DFT results

| formula | space group | case | method | lowest static frequency in the superlattice at 1200 K by SCPH in a potential corrected to PBEsol [cm⁻¹] | static frequency of the softest mode that doubles the cell at 1200 K by SCPH in a potential corrected to PBEsol [cm⁻¹] | static frequency of the lowest optical mode at Γ at 1200 K by SCPH in a potential corrected to PBEsol [cm⁻¹] | static frequency of the lowest optical mode at Γ, if it's polar, at 1200 K by SCPH in a potential corrected to PBEsol [cm⁻¹] | anharmonicity σ at 1200 K by SCPH as relaxed by a learned potential corrected to PBEsol | volume at 1200 K by SCPH in a potential corrected to PBEsol [Å³ per atom] |
|---|---|---|---|---|---|---|---|---|---|
| Ba3O2Te | Immm, orthorhombic | temperature: 1200 | self-consistent phonons (a learned potential corrected by PBEsol, on DFT's structure as the potential relaxed it when warm) | 16 | 28 | 44 | 44 | 0.57 | 29.14 |
| Ba2O2RaTe | Immm, orthorhombic | temperature: 1200 | self-consistent phonons (a learned potential corrected by PBEsol, on DFT's structure as the potential relaxed it when warm) | 6 | 25 | 38 | 38 | 0.59 | 30.06 |